Calculated properties

Crystal  Symmetry  System  Functional  Remark  Result
In3GaP3As  Cm, monoclinic  (001) biaxial strain, ε = +2.4%  PBEsol  without LO-TO splitting  highest zone-center phonon 329 cm-1
Hg4SSe2Te  Cmmm  -  HSE06  -  volume 24.1 Å³/atom
BaSrGa2Al2  P4mm  -  BEEF-vdW  doubtful  density of states within about 0.2 eV of the Fermi level 0.204 states/eV per atom
CaNiPt2Al2  Cmmm, orthorhombic  -  r2SCAN  -  volume 16.6 Å³/atom